Computed values

With PBEsol, we obtain for Zn2Sn2PBi3 (C2) a formation energy per atom of 0.06 eV/atom.
With PBEsol, we obtain for the (110) surface of LiTaRuSi (F-43m) (6.4 Å film) a surface energy per unit area of 2.39 J/m2.
Calculations on a free-standing 2D crystal of PdTeO3 (P21/m) (1 ML) with rVV10 yield a conduction-band effective mass of 1.33 m_0.
Calculations on the Si_{i}× defect in NaY3SiS7 (P63) (24-atom supercell) with HSE06 yield a displacement d_max of the most displaced host atom of 1.113 Å.
Calculations on BaGa3Al4 (P4/mmm) with PBEsol yield an electronic density of states near the Fermi level (within about 0.4 eV) of 0.239 states/eV per atom.
Calculations on La2Rh3ZnP4 (P-4m2) with vdW-DF-cx yield an electronic density of states near the Fermi level (within about 0.4 eV) of 0.389 states/eV per atom.
Calculations on the Vac_{Sb}× defect in B3PAsSb (Cm) (36-atom supercell) with r2SCAN yield a net spin magnetic moment per cell of 1 μ_B and a max. atomic spin moment ms of 0.296 μ_B.
Calculations on Be2In4SiGeN8 (Amm2) with HSE06 yield a volumetric mass density of 6.040 g/cm³, an average nearest-neighbor distance of 1.886 Å, a lattice constant a of 6.395 Å, a lattice constant b of 6.391 Å, a c-axis length of 9.285 Å and an average distance from Si to its 4 nearest neighbors of 1.783 Å.
With optPBE-vdW, we obtain for TaSiC2 (P1) an electronic density of states near the Fermi level (within about 0.4 eV) of 0.324 states/eV per atom.
With r2SCAN, we obtain for ordered W0.75Mo0.25Ru3 (Pmm2) an electronic density of states near the Fermi level (within about 0.4 eV) of 0.974 states/eV per atom.
Calculations on a (100) slab of Ru2PtAl3 (Cmmm) (thickness t = 8.4 Å) with HSE06 (remark: doubtful: it includes the strain energy of another functional's geometry) yield a surface energy per unit area of 2.53 J/m2.
With r2SCAN, we obtain for the Ga_{Zn} defect in Zn2Si3O8 (C2/m) (1 of 6 replaced) a net spin magnetic moment per cell of 1 μ_B and a max. atomic spin moment ms of 0.155 μ_B.